Compound	Space group	Functional	Bethe-Salpeter binding energy E<sub>b</sub> of the first singlet exciton [eV]	Splitting between the lowest singlet exciton and the first bright exciton [meV]	Total oscillator strength density of the lowest-lying bright exciton [per nm³]	Oscillator strength of the first bright exciton along its strongest polarization direction [per nm³]	Singlet–triplet energy gap ΔE<sub>ST</sub> [meV]
ZrSCl6	P-1	the Bethe-Salpeter equation (on r2SCAN's bands)	2.128	1262	0.28	0.8	758.4